Simulation summary

Compound & System & Functional & Result \\
\hline
isolated Na⁰–Sc⁰ atom pair & lowest state identified, negative values mean the scandium end is negative & scalar-relativistic r2SCAN & dipole moment at a separation of 0.125 Å -1.28 D; dipole moment at a separation of 0.15 Å -1.44 D; dipole moment at a separation of 0.2 Å -0.77 D; dipole moment at a separation of 0.25 Å 2.74 D; dipole moment at a separation of 0.3 Å 2.84 D; dipole moment at a separation of 0.35 Å 2.92 D \\
gaseous Pt(C8H8F6NO2)2 (C8H8F6NO2 has SMILES COCCN=C(C=C([O-])C(F)(F)F)C(F)(F)F) & from the crystal with space group P-1, 2 formula units per primitive cell, hypothetical packing copied from the Pd analogue, an ordered model of a disordered crystal & rev-vdW-DF2 & total dipole moment 2.82 D; mean bond length ⟨d(Pt–O)⟩ 1.993 Å; mean bond length ⟨d(Pt–N)⟩ 2.039 Å \\